DFT results

compound; system; functional; remark; surface deformation energy [eV]; ΔE_def of the adsorbate [eV]; E_int between the deformed adsorbate and surface [eV]; dispersion component of the adsorption energy from the nonlocal correlation functional [eV]
EtOH adsorbed on α-cristobalite SiO2(101) with 4.9 NH2 per nm²; adsorbed without dissociation, 0.61/nm²; r²SCAN+rVV10; the surface is metastable, as it has a lower form; 0.08; 0.01; -0.76; -0.21